As measured, RuAsTe (P21/c) has a density of 8.58 g/cm³ (arsenopyrite type, 298 K, X-ray density). We ran r²SCANh on RuAsTe (space group P21/c) and found that its calculated minimum direct energy gap is 1.90 eV, its calculated band gap in the presence of spin-orbit coupling is 1.61 eV and its density is 8.54 g/cm³. When Ag3AsSe4 (space group Pmn21) is calculated with hybrid DFT (HSE06), the calculated minimum direct energy gap is 0.96 eV. We ran hybrid DFT (HSE06) on LiScBr4 (space group P2/m) and found that its calculated minimum direct energy gap is 3.63 eV. We ran hybrid DFT (HSE06) on Pr3NbO4I6 (space group P63/m) (remark: 4f levels left out) and found that its calculated minimum direct energy gap is 2.05 eV.